Calculated properties

YAuSnSe3 (Pnma)
functional: r2SCAN+rVV10
electron occupation of the 4p subshell per selenium atom: 4.6
centroid of the occupied Se 4p PDOS (E$_{VBM}$ = 0): -3.42 eV

SrCa2In2Ge (Cmcm)
functional: DFT (r2SCAN)
electron occupation of the 5s subshell per indium atom: 1.4
indium 5s band centre (filled states only, Fermi level at zero): -5.15 eV
electron occupation of the 5p subshell per indium atom: 2.8
indium 5p band centre (filled states only, Fermi level at zero): -1.53 eV
electron occupation of the 4s subshell per germanium atom: 1.6
germanium 4s band centre (filled states only, Fermi level at zero): -7.92 eV

HfCaTlF$_7$ (No. 63)
functional: DFT (r2SCAN)
electron occupation of the 6s subshell per thallium atom: 1.9
centroid of the occupied Tl 6s PDOS (E$_{VBM}$ = 0): -1.23 eV
electron occupation of the 6p subshell per thallium atom: 0.3
centroid of the occupied Tl 6p PDOS (E$_{VBM}$ = 0): -2.47 eV
electron occupation of the 5d subshell per hafnium atom: 1.4
centroid of the occupied Hf 5d PDOS (E$_{VBM}$ = 0): -3.45 eV

Zr$_2$La$_5$S$_{12}$ (No. 12)
functional: r2SCAN+rVV10
electron occupation of the 5d subshell per lanthanum atom: 1.7
electron occupation of the 4f subshell per lanthanum atom: 0.2
lanthanum 4f band centre (filled states only, Fermi level at zero): -0.98 eV
electron occupation of the 4d subshell per zirconium atom: 2.6
electron occupation of the 3p subshell per sulfur atom: 4.7
sulfur 3p band centre (filled states only, Fermi level at zero): -1.57 eV